Computed values

Ti2Pt2GeSi in R3m, +2% (11-20) biaxial strain
functional: GLLB-SC
harmonic average of the effective mass of holes over crystal directions: 0.651 m0

anti-K2NiF4-type Ca4P2O, +2.25% (110) biaxial strain
functional: LDA
harmonic average of the effective mass of holes over crystal directions: 0.400 m0
strain energy: 8.750 meV/atom
average in-plane normal stress (+ tensile, − compressive): 3.032 GPa

Bi2Sb2SeTe5, sheet
functional: PBEsol
remark: doubtful
harmonic average of the effective mass of holes over crystal directions: 1.128 m0

BaSrW2O8 in I-4
functional: PBEsol
harmonic average of the effective mass of holes over crystal directions: 2.598 m0

LuGa2AlO6 in R3
functional: PBE
harmonic average of the effective mass of holes over crystal directions: 1.988 m0

Al2TeSe in R3m
functional: PBE+D3(BJ)
harmonic average of the effective mass of holes over crystal directions: 0.330 m0
Hill shear modulus: 17.17 GPa
Young's modulus E in the Hill approximation: 42.81 GPa
elastic stiffness constant C11: 80.79 GPa
elastic stiffness constant C12: 20.88 GPa

B2PN, sheet, uniaxial ε = -1.6% along the shortest lattice translation
functional: PBEsol
harmonic average of the effective mass of holes over crystal directions: 0.295 m0
strain energy: 4.914 meV/atom
uniaxial stress (tension positive): -2.777 N/m

Ga4Al4P7As in P3m1, +1% uniaxial deformation along [0001], cell otherwise fixed
functional: PBEsol
harmonic average of the effective mass of holes over crystal directions: 0.269 m0
strain energy: 1.038 meV/atom
uniaxial tensile stress (negative in compression): 1.731 GPa